Calculated properties

crystal & space group & case & theory & work function [eV] & measured \\
\hline
MgRh$_{6}$Al$_{5}$(011) slab & Immm & Rh termination above Al, Rh, Al and Rh & DFT-r2SCAN & 4.18 & - \\
DyOs$_{2}$Si$_{2}$(101) slab & I4/mmm & Dy termination above Os & DFT-r2SCAN & 3.16 & - \\
Dy$_{4}$MgRh(110) slab & F-43m & Mg termination above Rh, 5 Dy and Dy$_{6}$Mg$_{2}$Rh$_{2}$ & DFT-r2SCAN & 3.31 & - \\
caesium (Cs) & Fm-3m & (110) face, half a layer of Cs termination above Cs & DFT-r2SCAN & 1.97 & Cs (bcc, Im-3m): work function 2.18 eV (single crystal, (110) face) \\
Sc3MgIn4 & I4/mmm & (114) surface, ending in Sc3MgIn4 over Sc3MgIn4 & DFT-r2SCAN & 3.95 & - \\
B2 TaW(111) slab & - & Ta termination above W & DFT-r2SCAN & 3.81 & - \\
Zr$_{4}$CN$_{3}$(210) slab & Pm-3m & Zr$_{2}$CN termination above Zr$_{2}$N$_{2}$ & DFT-r2SCAN & 2.64 & - \\
CaCr2Al10 & P4/nmm & (210) surface, ending in 2 Al over 4 Al & DFT-r2SCAN & 4.31 & - \\